Formula & Space group & Theory & Remark & Energy of mixing ΔE_mix (reference states: HfZrO4 and HfSnO4, both in space group P-4m2) [meV/atom] \\
\hline
hafnium zirconium tin oxide (Hf2ZrSnO8) & I-42m & DFT-PBEsol & doubtful: the cell and its end members may not have kept one structure & -7.930 \\